Al(CH₃)₃F* + PtF₅* → Al(CH₃)₂F* + Pt(CH₃)F₅* on Pt(111)
functional: optB88-vdW//rev-vdW-DF2
remark: the same calculation in rev-vdW-DF2 missed its lab check; a bond is so stretched that an adsorbate may be little more than its pieces; a lower minimum lies just before the saddle; only an estimate, as no saddle converged
activation barrier from the separately adsorbed reactants: 1.13 eV

c-SrTiO₃:H (Pm-3m) with H_O on 2.08% of O sites, 1.0×10²¹ cm⁻³, periodically repeated neutral dopants, lattice constants fixed at the undoped r2SCAN values, no SOC
functional: DFT (r2SCAN)
remark: not checked against measurements
Fermi level above the conduction band edge (undoped host with as many electrons in rigid bands): 0.151 eV
density of states at the Fermi level (undoped host with as many electrons in rigid bands): 1.3e+22 per eV per cm³

TaC [Fm-3m], P hopping between interstitial positions, P_C at rest (C ejected), p(P2) = 1 bar, infinite dilution, compound formation suppressed
functional: r2SCAN+rVV10 + harmonic transition-state theory on rescaled r2SCAN geometries and vibrations
remark: not checked against measurements; the small cell strains the interstitial, raising its energy; the small cell strains the saddle, raising its energy; reaching this path from the most stable site may cost more
log10 of the permeability in atoms/(m s) (100 °C): -102.4
log10 of the permeability in atoms/(m s) (400 °C): -49.0
log10 of the permeability in atoms/(m s) (800 °C): -24.2

m-HfO₂, W replacing Hf complexed with an interstitial H atom, N↑ − N↓ equivalent to 1 μB at q = +2 and 2 μB at q = +1, higher-lying local minimum at q = +1
functional: hybrid DFT (HSE06)
remark: the pair isn't bound at some charges; such values missed their lab check
relaxation energy (charge +2, from the geometry of charge +1): 0.97 eV
Huang Rhys factor (charge +2, from the geometry of charge +1): 18
effective phonon energy (charge +2, along the +2/+1 configuration coordinate): 46 meV
relaxation energy (charge +1, from the geometry of charge +2): 0.99 eV
Huang Rhys factor (charge +1, from the geometry of charge +2): 19
effective phonon energy (charge +1, along the +2/+1 configuration coordinate): 45 meV